First-principles data

HSE06-D3(BJ)//r²SCAN+rVV10 with a CCSD(T) cluster correction run on Si(100)-(2×1):H with one H per dimer atom, etch step (*Si)SiBr3 → *SiBr + SiBr2(g) (SiBr2 leaving; once the site has reacted with 2 HBr), periodic slab with a lateral area of 1.18 nm² (remark: r2SCAN+rVV10 missed its lab check on desorption; may include the relief of strain in an etched pit) finished: ΔE_rxn (to separated products) = 1.81 eV, desorption energy of the gas-phase product = 0.54 eV